Calculated properties

r2SCAN meta-GGA predicts that Ir2AuGa2 (space group P4/mbm) has a Vzz at the Ir nucleus of -10.8 ×10²¹ V/m², an iridium electric field gradient (EFG) asymmetry parameter of 0.79, an Ir NQCC (absolute value) of 213 MHz, a maximum iridium nuclear quadrupole resonance (NQR) frequency of 117 MHz, a Vzz at the Au nucleus of 11.0 ×10²¹ V/m² and a gold electric field gradient (EFG) asymmetry parameter of 0.00.
PBE0 predicts that 1T-PtS2 (space group P-3m1) (remark: it relaxed far from the starting structure) has a formation energy per atom of -0.5 eV per atom. As measured, it has a formation enthalpy of -108.8 kJ/mol, or -0.3759 eV/atom.